Simulation summary

According to DFT (r2SCAN), tetragonal Ba2MgAu4Si3 [P-4m2] has a mean Bader atomic volume of barium of 24.6 Å3, a mean Bader atomic volume of magnesium of 6.8 Å3, a mean Bader atomic volume of gold of 27.1 Å3 and a mean Bader atomic volume of silicon of 18.2 Å3.
At the DFT (r2SCAN) level, monoclinic Y3Au7Ge4 [C2/m] shows a mean Bader atomic volume of yttrium of 15.6 Å3, a mean Bader atomic volume of gold of 22.1 Å3 and a mean Bader atomic volume of germanium of 17.9 Å3.
At the DFT (r2SCAN) level, tetragonal YPt2GeSi [P4/nmm] shows a mean Bader atomic volume of yttrium of 15.3 Å3, a mean Bader atomic volume of platinum of 23.5 Å3, a mean Bader atomic volume of germanium of 15.4 Å3 and a mean Bader atomic volume of silicon of 11.1 Å3.
According to DFT (r2SCAN), monoclinic Mg2ZrTa3N6 [C2/m] has a mean Bader atomic volume of magnesium of 4.5 Å3, a mean Bader atomic volume of zirconium of 10.8 Å3, a mean Bader atomic volume of tantalum of 10.9 Å3 and a mean Bader atomic volume of nitrogen of 12.5 Å3.
According to r2SCAN+rVV10, monoclinic Rb2MgPu2S6 [C2/m] has a mean Bader atomic volume of rubidium of 28.3 Å3, a mean Bader atomic volume of magnesium of 6.1 Å3, a mean Bader atomic volume of plutonium of 18.7 Å3 and a mean Bader atomic volume of sulfur of 33.0 Å3.
At the DFT (r2SCAN) level, La6RhIr2Au [R3] shows a mean Bader atomic volume of lanthanum of 28.1 Å3, a mean Bader atomic volume of rhodium of 34.6 Å3, a mean Bader atomic volume of iridium of 36.4 Å3 and a mean Bader atomic volume of gold of 38.9 Å3.
According to r2SCAN+U+rVV10, Cs3CuBr5 [I422] has a mean Bader atomic volume of cesium of 38.6 Å3, a mean Bader atomic volume of copper of 14.2 Å3 and a mean Bader atomic volume of bromine of 41.8 Å3.
According to r2SCAN+rVV10, C12H7LaN2O7 [Cc] has a mean Bader atomic volume of lanthanum of 18.6 Å3, a mean Bader atomic volume of carbon of 8.5 Å3, a mean Bader atomic volume of oxygen of 16.5 Å3, a mean Bader atomic volume of nitrogen of 12.2 Å3 and a mean Bader atomic volume of hydrogen of 4.3 Å3.
According to DFT (r2SCAN), triclinic Na4Cr3UO14 [P-1] has a mean Bader atomic volume of sodium of 8.9 Å3, a mean Bader atomic volume of chromium of 7.2 Å3, a mean Bader atomic volume of uranium of 14.2 Å3 and a mean Bader atomic volume of oxygen of 17.2 Å3.
According to DFT (r2SCAN), Sr2GaZrS5 [Cmc21] has a mean Bader atomic volume of strontium of 18.4 Å3, a mean Bader atomic volume of gallium of 12.5 Å3, a mean Bader atomic volume of zirconium of 14.1 Å3 and a mean Bader atomic volume of sulfur of 28.7 Å3.
According to DFT (r2SCAN), rhombohedral Ir2CuSn4 [R-3m] has a mean Bader atomic volume of iridium of 23.3 Å3, a mean Bader atomic volume of copper of 14.7 Å3 and a mean Bader atomic volume of tin of 20.2 Å3.
At the r2SCAN+rVV10 level, monoclinic C13H9CoN5O5 [C2/c] shows a mean Bader atomic volume of cobalt of 9.3 Å3, a mean Bader atomic volume of carbon of 9.4 Å3, a mean Bader atomic volume of oxygen of 14.4 Å3, a mean Bader atomic volume of nitrogen of 10.5 Å3 and a mean Bader atomic volume of hydrogen of 5.6 Å3.
According to DFT (r2SCAN), Au2Zn2Sn [I4/mmm] has a mean Bader atomic volume of gold of 22.8 Å3, a mean Bader atomic volume of zinc of 13.4 Å3 and a mean Bader atomic volume of tin of 21.3 Å3.
According to DFT (r2SCAN), hexagonal Hf4GaPN2 [P-6m2] has a mean Bader atomic volume of hafnium of 13.1 Å3, a mean Bader atomic volume of gallium of 23.1 Å3, a mean Bader atomic volume of phosphorus of 20.0 Å3 and a mean Bader atomic volume of nitrogen of 12.3 Å3.
According to r2SCAN+rVV10, orthorhombic RbAgPuS3 [Cmcm] has a mean Bader atomic volume of rubidium of 27.2 Å3, a mean Bader atomic volume of silver of 19.3 Å3, a mean Bader atomic volume of plutonium of 18.8 Å3 and a mean Bader atomic volume of sulfur of 29.2 Å3.
At the DFT (r2SCAN) level, orthorhombic Ag4TeSe [Amm2] shows a mean Bader atomic volume of silver of 20.7 Å3, a mean Bader atomic volume of tellurium of 29.6 Å3 and a mean Bader atomic volume of selenium of 24.4 Å3.
According to DFT (r2SCAN), hexagonal WCoP [P-62m] has a mean Bader atomic volume of tungsten of 13.3 Å3, a mean Bader atomic volume of cobalt of 9.9 Å3 and a mean Bader atomic volume of phosphorus of 12.8 Å3.
At the DFT (r2SCAN) level, PdAg3Zn6 [P21/m] shows a mean Bader atomic volume of palladium of 17.7 Å3, a mean Bader atomic volume of silver of 17.5 Å3 and a mean Bader atomic volume of zinc of 13.2 Å3.
At the r2SCAN+rVV10 level, monoclinic Ca5P2 [C2/c] shows a mean Bader atomic volume of calcium of 18.6 Å3 and a mean Bader atomic volume of phosphorus of 42.3 Å3.
At the DFT (r2SCAN) level, monoclinic Rb4U5O16Cl2 [P21/c] shows a mean Bader atomic volume of rubidium of 26.2 Å3, a mean Bader atomic volume of uranium of 14.8 Å3, a mean Bader atomic volume of oxygen of 16.1 Å3 and a mean Bader atomic volume of chlorine of 33.9 Å3.
At the DFT (r2SCAN) level, Zr6NbAu5 [Cmmm] shows a mean Bader atomic volume of zirconium of 15.1 Å3, a mean Bader atomic volume of niobium of 21.4 Å3 and a mean Bader atomic volume of gold of 25.4 Å3.
According to r2SCAN+rVV10, Ca2AuBi [P4/mmm] has a mean Bader atomic volume of calcium of 14.6 Å3, a mean Bader atomic volume of gold of 36.1 Å3 and a mean Bader atomic volume of bismuth of 41.3 Å3.
According to r2SCAN+rVV10, tetragonal Ba4NbAs4 [P42/nmc] has a mean Bader atomic volume of barium of 30.7 Å3, a mean Bader atomic volume of niobium of 16.6 Å3 and a mean Bader atomic volume of arsenic of 42.1 Å3.
At the r2SCAN+rVV10 level, monoclinic CsZnSnCl5 [C2/c] shows a mean Bader atomic volume of cesium of 38.7 Å3, a mean Bader atomic volume of zinc of 12.7 Å3, a mean Bader atomic volume of tin of 22.8 Å3 and a mean Bader atomic volume of chlorine of 34.8 Å3.